Calculated properties

According to a collision-limit estimate on ωB97M-V//PBE0-D3(BJ), the gas-phase reaction ZnCpCl → ZnCp + Cl (remark: not checked against measurements) has a log10 of the upper limit to the high-pressure-limit rate constant (s⁻¹) at 200 °C of -30.3, a log10 of the upper limit to the high-pressure-limit rate constant (s⁻¹) at 300 °C of -22.1 and a log10 of the upper limit to the high-pressure-limit rate constant (s⁻¹) at 400 °C of -16.3.

At the r2SCAN meta-GGA level, interstitial O in amorphous In-Ga oxide (In:Ga = 2:1) (charge -2, as an oxide ion, with O bonded to Ga at 1.83 Å, Ga at 1.91 Å, In at 2.16 Å) (remark: a learned potential made the glass) shows a harmonic wavenumber of the highest localised defect vibration (host immobilised) of 621 cm^-1 and a Bader charge on that O atom of -1.32 e.

According to r2SCAN meta-GGA, the non-dissociated screw dislocation in SiC (F-43m) (Burgers vector 1/2⟨110⟩, line along ⟨110⟩, core structure: glide set, reconstructed with a double period, dipole array with cores 15 Å apart) (remark: not checked against measurements) has a minimum bond angle at the core of 89 °, a max. bond angle in the core region of 128 °, a minimum relative change in atomic Voronoi volume at the dislocation core, relative to bulk of -5.7 % and a maximum Voronoi volumetric strain of an atom in the core, relative to bulk of 18.1 %.

According to r2SCAN+rVV10//rev-vdW-DF2, the reaction Ir(acac)* → Ir* + acac* on Ir(111) (acac: acetylacetonate) (remark: the same calculation in rev-vdW-DF2 missed its lab check) has an activation energy from the adsorbed reactant of 1.30 eV.

According to RPBE-D3(0) on r2SCAN+rVV10 geometries, the complex of one CO molecule with a free-standing hexagonal BN monolayer whose pore (one missing six-atom ring) is lined by 6 H atoms, one per rim atom (remark: r2SCAN+rVV10 missed its lab check on the few such cases measured; partly strain, at r2SCAN+rVV10's lattice constant) has a ΔETS for permeation (vs. free gas) of 1.07 eV and a barrier to pass through the sheet from its deepest physisorption well of 1.21 eV.

At the r2SCAN-D4/SMD//B3LYP-D4 level, the aqueous cleavage of the Ge-H bond of Ge(OH)3-H by HF (3 further explicit waters, etchant at 1 mol/L, associative path) (remark: this method missed its lab check; the change with temperature is unreliable; ωB97M-V's barriers for Ge and SiGe are far above those from measured etch rates) shows a base-10 logarithm of the per-bond Eyring rate in s⁻¹ at 80 °C and an etchant concentration of 1 mol L⁻¹ of -3.2.

According to binary-encounter-Bethe (BEB) theory on Hartree-Fock orbitals with an ωB97M-V threshold, gaseous Ni(CO)3(NMe3) (name: tricarbonyl(trimethylamine)nickel) (remark: not checked against measurements; its ionization threshold is unsure; Hartree-Fock's electronic state may differ from DFT's) has a k_ion (Maxwellian electrons, kBT = 2 eV) of 4.2e-16 m³/s, a k_ion (Maxwellian electrons, kBT = 3 eV) of 2.8e-15 m³/s, a k_ion (Maxwellian electrons, kBT = 5 eV) of 1.8e-14 m³/s and a k_ion (Maxwellian electrons, kBT = 10 eV) of 1.1e-13 m³/s.

At the r2SCAN+rVV10//rev-vdW-DF2 level, CH3CH2CH3 adsorbed on the Al/Co-terminated CoAl(110) surface (remark: the same calculation in rev-vdW-DF2 missed its lab check on binding energies; the slab's lower magnetic state isn't used) shows a Gibbs adsorption energy within the harmonic approximation at 200 °C and 10 Pa of 0.66 eV, a Gibbs adsorption energy within the harmonic approximation at 300 °C and 10 Pa of 0.87 eV and a Gibbs adsorption energy within the harmonic approximation at 400 °C and 10 Pa of 1.09 eV.

According to RPBE, Ta at the Σ5 symmetric tilt grain boundary with [001] tilt axis and (310) GB plane in bcc Mo (one solute atom per 0.78 nm²) (remark: the same calculation in r2SCAN missed its lab check) has a segregation energy at the preferred site with respect to the substitutional position in bulk Mo (negative = exothermic) of 0.01 eV.

At the HSE06 hybrid DFT level, tetragonal (P42/nmc) ZrO2 with Ba on 6.25% of the cation sites and compensating vacancies on 3.12% of the O sites (stress-free, one quasi-random Zr30Ba2O62 cell) (remark: the same calculation in r2SCAN+rVV10 missed its lab check; the tetragonal cell is distorted, and is tetragonal only on average) shows an εr^S (static, mean) of 36.8, a lowest principal static κ at fixed strain of 25.9, an intermediate principal clamped static permittivity ε^S of 38.2 and a largest eigenvalue of the static dielectric tensor at fixed strain of 46.4.

At the PBE0-D3(BJ)//ωB97X-D3(BJ) level, gas-phase ion-pair production with cation rearrangement (e⁻ + SiCl3(OSiH3) → SiCl3⁻ + SiH3O⁺ + e⁻) (remark: not checked against measurements) shows a thermodynamic threshold (T = 0 K) of 8.99 eV.

According to r2SCAN+rVV10 on rev-vdW-DF2 geometries, an ordered monolayer of the thiol C11H24OS (R-SH → RS* + H*, R = 11-hydroxyundecyl, H* on a surface anion) on clean monoclinic HfO2(-111) (2.29 molecules per nm², 1 per cell) (remark: not checked against measurements) has an energy change per molecule on reaction of the gas with the uncoated surface (negative if energy is released) of -2.73 eV.

At the PBEsol on r2SCAN geometries level, an excess Ir atom in non-crystalline Al2O3 (charge +3, Fermi level at mid-gap, mean over cells' lowest sites) (remark: not checked against measurements; a learned potential made the glass; the glass settled further in some cells) shows a formation energy in the Ir-rich limit (bulk Ir reference) of 5.75 eV and a solution energy referenced to the isolated Ir atom of -2.62 eV.

At the scalar-relativistic r2SCAN level, a neutral P atom interacting with a neutral Nb atom in vacuum (lowest electronic state found, spin-unrestricted) shows a net number of unpaired spins at a separation of 0.5 Å of 0.00, a net number of unpaired spins at a separation of 0.6 Å of 0.00, a net number of unpaired spins at a separation of 0.7 Å of 0.00, a net number of unpaired spins at a separation of 0.8 Å of 0.00, a net number of unpaired spins at a separation of 0.9 Å of 0.00 and a net number of unpaired spins at a separation of 1 Å of 2.

At the DD-r2SCAN level, a vacancy of Al in alpha-Al2O3 (R-3c) (net spin 3 μB at charge 0 and 2 μB at charge -1) (remark: the spin is unsure; the carrier changes its orbital on the way; such barriers missed their lab check, and real ones can be far lower) shows a hole capture barrier from Marcus theory (initial charge state -1) of 0.18 eV.

According to r2SCAN meta-GGA, the P-4m2 phase of Si3Ge in which gallium substitutes for 4.17% of the silicon atoms (1.5×10²¹ dopants per cm³) (ordered alloy, periodic array of neutral dopants, site beside 2 Si and 2 Ge, at the undoped r2SCAN lattice, site symmetry mm2, no spin-orbit coupling) (remark: the same calculation in HSE06 missed its lab check; another form is close in energy, and other methods may prefer it) has a m*h,opt of 0.369 m_e and an unscreened plasma frequency of 2.37 eV.